Formula & Symmetry & Method & HSE06 Fermi surface complexity factor for electrons & Minimum eigenvalue of the electron effective mass tensor at the HSE06 level [mₑ] & me* (HSE06, heaviest direction) [mₑ] & Smallest HSE06-calculated vertical energy difference between the electron band and the next band near the CB edge [eV] & Assured HSE06 conduction-band complexity factor & Assured DOS mass md* for electrons from HSE06 [mₑ] \\
\hline
ordered PbTe0.8Se0.2 & I4/mmm & HSE06 & 4.4 & 0.05 & 0.05 & 0.36 & 4.4 & 0.14 \\